First-principles data

A W atom (bonded to 3 O at 2.11 to 2.46 Å and 7 W at 2.65 to 3.23 Å; in the electrode's outer plane) in a stack of m-HfO2(010) between two W(110) contacts (5.6 extra O/nm²) was studied in DFT-r2SCAN (remark: one small model of the interface), where its Bader charge of W (ground state) equals 0.68 e.
Substitutional W solute on the Ru site at a coherent (10-12) twin boundary in Ru (ruthenium metal) [No. 194] was studied in DFT-r2SCAN, where its Bader charge of W (on the tighter site in the fault plane) equals 0.90 e, its distance from W to its nearest atom (on the tighter site in the fault plane) equals 2.533 Å, its Bader charge of W (far from the fault) equals 0.91 e, its distance from W to its nearest atom (far from the fault) equals 2.647 Å and its relaxation volume (far from the fault) equals 2.3 Å³.
A W atom (bonded to 6 F, and to O of the surface) of intact adsorbed WF6 on amorphous InGaZnO4 with a surface OH density of 6.9 nm⁻² (coverage 0.86 × 10¹⁴ cm⁻²) was studied in r2SCAN on r2SCAN+rVV10 geometries (remark: one small patch, and a learned potential made the glass; the surface is metastable, as it has a lower form; a bond of the surface opens; less sure, as electrons probably drifted into a level that the hole pulls down), where its Bader charge of W (with the core hole, counting its charge) equals 3.12 e and its adsorbate's gain of Bader electrons with the core hole (which overstates the charge transfer) equals 0.59.
Within DFT-r2SCAN, W_Ti at the unstable stacking fault along the 1/2[1-10] slip path on (110) in TiN (titanium mononitride) [No. 225] is found to have a Bader charge of W (on the site nearest the fault plane) of 1.50 e, a distance from W to its nearest atom (on the site nearest the fault plane) of 2.002 Å, a Bader charge of W (far from the fault) of 1.76 e, a distance from W to its nearest atom (far from the fault) of 2.147 Å and a relaxation volume (far from the fault) of 1.0 Å³.